Simulation summary

| compound | symmetry | method | ΔHf [eV per atom] |
|---|---|---|---|
| Bi4Ti3O12 | Fmm2 | PBE | -2.08 |
| UAsTe | P4/nmm | PBE | -0.66 |
| TlW6Br9Cl4 | Imm2 | r2SCAN+rVV10 | -0.69 |
| BiAsTe3 | R3m | r2SCAN+D4 | -0.10 |
| cubic perovskite CsMgCl3 | Pm-3m | r2SCAN0 | -2.29 |
| EuGa4 | I4/mmm | r2SCAN | -0.50 |
| Si2N3H | Cmc2_1 | PBE | -0.92 |
| Li2Cr2O7 | C2 | r2SCAN+rVV10 | -1.98 |
| Ce4AuN4Br3 | Amm2 | r2SCAN | -1.73 |
| ThI2Cl2 | I4_1md | r2SCAN+rVV10 | -1.91 |
| LaFe4P2 | P4_2/mnm | r2SCAN | -0.56 |
| Mn11Fe8CoB19 | P1 | r2SCAN | -0.36 |
| NiPtAl4 | R-3m | r2SCAN | -0.70 |
| HfZrAs4 | P2_1/m | r2SCAN | -0.90 |
| Th3Ni3As4 | I-43d | r2SCAN+rVV10 | -1.19 |
| NaLi(HSO4)2 | P1 | r2SCAN+rVV10 | -1.64 |